SiO2 (amorphous, surface OH: 4.1 nm⁻²), band of the symmetric C-H stretch of CH2 bonded to C and Si (one mode per cell) at the reacting site after the step O-H* + O-Si(nPr)Cl2* → (O)2Si(nPr)Cl* + HCl (earlier: Si(nPr)Cl3 binds at O-H and loses Cl as HCl), 1.5 nm² supercell by PBEsol (remark: one small patch, and a learned potential made the glass; the product may have lower forms) => average length of the bonds undergoing the stretching vibration 1.108 Å